Computed values

formula  system  functional  remark  E_rel (reference: AbC AbC stacking) [meV per unit cell]  distance from the top atomic plane of the lower layer to the bottom atomic plane of the upper layer [Å]
parallel bilayer of SnSe2 in AbC CaB stacking  stacking sequence read from the bottom up, capital letters denote anions  rev-vdW-DF2  not checked against measurements; sensitive to the choice of valence shells  101.40  3.740
parallel bilayer of HfSe2 on ZrSe2 in AbC CaB stacking  stacking written from the bottom layer up, anion sites capitalized, lattice mismatch fully accommodated by strain  optB86b-vdW  not checked against measurements; sensitive to the choice of valence shells  89.45  3.600
parallel bilayer of SnS2 with its upper layer shifted 7/12 of the cell's long diagonal from AbC CaB stacking  sites lettered from the bottom, anions in capitals, AbC AbC is at 1/3  r2SCAN+rVV10  not checked against measurements  14.71  3.179
parallel bilayer of HfSe2 in AbC CaB stacking  stacking sequence read from the bottom up, capital letters denote anions  optB86b-vdW  not checked against measurements; sensitive to the choice of valence shells  86.88  3.626